Calculated properties

According to ωB97M-V//r²SCAN+rVV10, the etch step (*NH)2(*O)SiF + HCl(g) → (*NH)(*O)SiClF···*NH2 (HCl adding across the Si-N back bond; NH in place of two of the site's O neighbours) on α-cristobalite SiO2(101) with a single-silanol density of 4.9 × 10^14 cm⁻² (1.63 nm² surface cell) (remark: r2SCAN+rVV10 missed its lab check on barriers; the saddle covers only part of the step) has an activation barrier (from the adsorbed state) of 0.50 eV, a transition-state energy (relative to the separated reactants) of 0.23 eV and a reverse barrier of 0.22 eV.
According to LAK on r²SCAN geometries, a Zn atom (bonded to 4 O at 1.95 to 2.01 Å) in InGaZnO4 (amorphous, low density, 4.75 g/cm³) (defect-free, melt-quenched sample 6) (remark: such values missed their lab check; a learned potential made the glass) has a quadrupole coupling C_Q of ⁶⁷Zn of 31.9 MHz.